Calculated properties

| Crystal | Case | Theory | Remark | out-of-plane IR intensity per cell [km/mol] |
|---|---|---|---|---|
| amorphous SiO<sub>2</sub> with a surface OH density of 4.1 nm⁻² | band of the Si-O stretch of O bonded to Hf and Si (mixed with the Hf-O stretch of O bonded to Hf and Si; motion of the slab's own bonds; one mode per cell) at the reacting site before the step O-H* + O-HfBr3* → (O)2HfBr2* + HBr (earlier: HfBr4 binds at O-H and loses Br as HBr), 1.5 nm² per periodic cell | GGA-PBEsol | not checked against measurements; one small patch, and a learned potential made the glass | 310 |